GGA-PBEsol gives lanthanum aluminum gallium oxide (La₄Al₃GaO₁₂) (P1̄) a mean electron effective mass of 0.90 electron masses.
r²SCAN predicts that V3IrRh (Cmmm) has a density of 10.94 g/cm³, a mean distance to the nearest neighbour of 2.530 Å, a lattice constant a of 4.158 Å, a lattice constant b of 15.76 Å, a lattice constant c of 4.152 Å and a mean distance from Rh to its 4 nearest neighbours of 2.529 Å.
HSE gives cesium magnesium bromide (Cs₂MgBr₄) (I4/mmm) a mean electron effective mass of 0.37 electron masses.
r2SCAN+rVV10 gives the (11-20) surface of V4ZnGeC2 (P-6m2) (5.9 Å film) a density of states within about 0.2 eV of the Fermi level of 0.759 states/eV per atom.
r2SCAN+rVV10 predicts that Zn substituting for Si in Mn3Si (Fm-3m) (1 in 8) (remark: doubtful: the cells may be in different spin or electronic states, so their differences needn't come from the stated change) has a density of states within about 0.4 eV of the Fermi level of 0.670 states/eV per atom, a spin polarisation near the Fermi level of 31.08 %, a net spin moment of the cell of 54.76 μB and a largest spin moment on one atom of 3.157 μB.
rev-vdW-DF2 predicts that intermetallic CaMg₂Rh (Cmcm) has a density of states within about 0.4 eV of the Fermi level of 0.479 states/eV per atom.
r²SCAN gives indium gallium aluminum nitride (InGaAlN₃) (Cc) a formation energy of -0.78 eV per atom.
HSE predicts that a Pt-on-Pb substitution (Pt_Pb) in lead oxide (PbO₂) (Pnma) (1 out of 8) has a substitution energy of 0.74 eV.
LDA gives As substituting for Se (next to 1 In and 3 Zn) in Zn3InAlSe6 (R3) (1 in 18) a calculated widest gap near the Fermi level of 1.111 eV and a calculated gap between filled and empty levels of 0.000 eV.
HSE03 gives the (100) surface plane of calcium palladium nitride (Ca₄Pd₂N) (I4/mmm) (4.7 Å thick layer) a work function of 2.65 eV.
WC predicts that a neutral Ta-on-Ru antisite (next to 10 Ru and 2 Ta) in TaRu5 (C2/c) (36-atom cell, Ru-rich) (remark: doubtful: it includes the strain energy of another functional's geometry) has a formation energy of 0.02 eV.
r²SCAN predicts that a Mn-on-Ru substitution (Mn_Ru) in strontium ruthenium oxide (SrRu₂O₆) (P3̄1m) (1 out of 6) has a lattice constant a of 5.163 Å, a lattice constant c of 5.281 Å, a mean distance from the doped site to its 6 nearest neighbours of 1.885 Å and a change in volume per atom of -0.446 %.
GGA-PBEsol predicts that a neutral Ge vacancy (V_Ge) in barium palladium germanide (BaPd₃Ge) (Imma) (supercell size: 30 atoms) has a density of states within about 0.4 eV of the Fermi level of 0.376 states/eV per atom.
GGA-PBEsol predicts that an As-on-S substitution (As_S) (5-fold site) in Y₂OS₂ (P2₁/c) (1 out of 16) has a net spin moment of the cell of 1 μB and a largest spin moment on one atom of 0.412 μB.
r2SCAN+SOC predicts that the neutral B interstitial (Bᵢ) in scandium hafnium nitride (ScHf₆N₈) (Fm3̄m) (supercell size: 60 atoms) (remark: doubtful) has a density of states within about 0.4 eV of the Fermi level of 0.172 states/eV per atom.
GAM gives intermetallic CuInSn(110) (F4̄3m) (13.4 Å thick layer) (remark: doubtful: it includes the strain energy of another functional's geometry) a surface energy of 0.37 J/m².
CAM-B3LYP gives cadmium mercury telluride (CdHg₂Te₃) (Cc) a calculated widest gap near the Fermi level of 2.479 eV and a calculated gap between filled and empty levels of 2.479 eV.
r2SCAN+D3(BJ) predicts that a sheet of monoclinic GaTe (C2/m) (1 layer) has a mean distance to the nearest neighbour of 2.540 Å, a height between the outermost atoms of 5.399 Å, a lattice constant a of 4.084 Å and a lattice constant b of 23.47 Å.
TM predicts that the (112̄0) surface plane of barium palladium arsenide (BaPdAs) (P6̄m2) (4.3 Å thick layer) (remark: doubtful: it includes the strain energy of another functional's geometry) has a surface energy of 0.94 J/m².
r²SCAN predicts that Si substituting for Pt in L10 CoPt (P4/mmm) (1 in 16) has a lattice constant a of 2.655 Å, a lattice constant c of 3.774 Å, a mean distance from the doped site to its 12 nearest neighbours of 2.630 Å and a change in volume per atom of -0.308 %.
vdW-DF2 predicts that intermetallic Pd₂Cu₂InSn (I4mm) (remark: doubtful: it includes the strain energy of another functional's geometry) has a formation energy of -0.02 eV per atom.
r²SCAN gives the (11-20) surface of BaRh2In (R-3m) (9.2 Å film) a mean distance to the nearest neighbour of 2.692 Å, a distance between the film's outermost nuclei of 7.418 Å and a shortest distance between two atoms of 2.583 Å.
rev-vdW-DF2 predicts that an atomically thin sheet of CrSiTe₃ (R3̄) (2-layer-thick film) has a net magnetic moment of 0.60 μB per atom.
r2SCAN+SOC gives intermetallic IrRh₂Pt(112̄0) (R3̄m) (4.1 Å thick layer) a calculated band gap of 0.00 eV.